Simulation summary

[RPBE at r²SCAN's lattice] zircon-type hafnium orthosilicate, H interstitial adjacent to a Ti substitutional on Hf, charge +1, C1 symmetry, local vibrational mode: the 3rd highest of 4, a bend or wag of H across its bond to O, in a phonon gap (remark: its lab check passed, but had no case like this): harmonic wavenumber = 769 cm-1
[RPBE at r²SCAN's lattice] diamond cubic Si [Fd-3m], Au on Si's site next to C on Si's site, charge -1, C3v symmetry, local vibrational mode: the only one, 2-fold degenerate: harmonic wavenumber (64-site cell, one k-point) = 684 cm-1
[rev-vdW-DF2] Ge(100)-(2×1) with coadsorbed OH and H (one pair per dimer, all OH along one edge of the dimer row), band of the twist of CH2 bonded to C and N (mixed with the wag of CH2 bonded to C and N; the higher in wavenumber of 2 such; one mode per cell) at the reacting site after the step O-H* + Hf(NEtMe)4 → O-Hf(NEtMe)3* + HNEtMe, computational cell 1.3 nm² in area (remark: the product may have lower forms): harmonic wavenumber = 1291 cm-1
[r²SCAN+rVV10] low-cristobalite SiO₂(101) (single-silanol coverage: 4.9 nm⁻²), band of the C-C stretch of CH bonded to two C and Hf (mixed with the skeletal bend at HfH bonded to five C, N and O; the lower in wavenumber of 2 such; one mode per cell) at the reacting site after the step O-Hf(C5H5)(NMe2)2* → O-HfH(C5H5)(NMe2)* + MeN=CH2 (earlier: HfCp(NMe2)3 binds at O-H and loses NMe2 as HNMe2), computational cell 1.6 nm² in area (remark: such values missed their lab check in r2SCAN+rVV10; the product may have lower forms): harmonic wavenumber = 1149 cm-1, harmonic wavenumber with D in place of H = 1089 cm-1
[HSE06 at r²SCAN's lattice] ferroelectric orthorhombic hafnium dioxide, interstitial O adjacent to a H interstitial, charge +1, at a 3-fold site of O, C1 symmetry, local vibrational mode: the highest of 4, mainly a stretch of O-H (remark: the structure may be metastable in r2SCAN): harmonic wavenumber = 3701 cm-1
[HSE06 at r²SCAN's lattice] corundum (aluminium oxide), C substitutional on O adjacent to a C substitutional on Al, charge -1, C1 symmetry, local vibrational mode: the highest of 3, shared by the defect's C and C (remark: its lab check passed, but had no case like this): harmonic wavenumber = 1599 cm-1
[GGA-PBEsol] 2H-molybdenum(IV) sulfide, H interstitial, 2H polytype, at the measured lattice, charge 0, Cs symmetry, local vibrational mode: the highest of 3, mainly a stretch of S-H: harmonic wavenumber = 1764 cm-1
[PBEsol at r²SCAN's lattice] beta-gallia [C2/m], H interstitial adjacent to a Li substitutional on Ga, charge +1, at a 4-fold site of Ga, Cs symmetry, local vibrational mode: the 2nd highest of 2 found about its light atoms, a bend or wag of H across its bond to O (remark: further local modes may be missing): harmonic wavenumber = 846 cm-1
[ωB97X-D3(BJ)] gaseous RhF(OH)⁻, triplet, anion of: fluoro(hydroxo)rhodium: harmonic wavenumber (mode 1 of 6 in ascending order) = 116 cm-1, harmonic wavenumber (mode 2 of 6 in ascending order) = 128 cm-1, harmonic wavenumber (mode 3 of 6 in ascending order) = 449 cm-1, harmonic wavenumber (mode 4 of 6 in ascending order) = 545 cm-1, harmonic wavenumber (mode 5 of 6 in ascending order) = 562 cm-1, harmonic wavenumber (mode 6 of 6 in ascending order) = 3888 cm-1
[RPBE at r²SCAN's lattice] IGZO [P2/m], H interstitial, Ga and Zn ordered in rows, charge +1, C1 but nearly Cs symmetry, local vibrational mode: the highest of 3, mainly a stretch of O-H: harmonic wavenumber = 3541 cm-1
[r²SCAN+rVV10] NH₂/NH-terminated β-Si₃N₄(0001) (6.0 NH₂ nm⁻², 6.0 NH nm⁻²), band of the scissor of NH2 bonded to Si (5 modes per cell) at the reacting site before the step Mo(CO)6 → Mo(CO)5* + CO, computational cell 1.5 nm² in area (remark: such values missed their lab check in r2SCAN+rVV10): harmonic wavenumber (intensity-weighted mean) = 1530 cm-1, harmonic wavenumber with D in place of H = 1143 cm-1
[ωB97X-D3(BJ)] gaseous NI2⁻, triplet, in loosely held pieces, anion of: nitrogen diiodide: harmonic wavenumber (mode 1 of 4 in ascending order) = 87 cm-1, harmonic wavenumber (mode 2 of 4 in ascending order) = 98 cm-1, harmonic wavenumber (mode 3 of 4 in ascending order) = 98 cm-1, harmonic wavenumber (mode 4 of 4 in ascending order) = 581 cm-1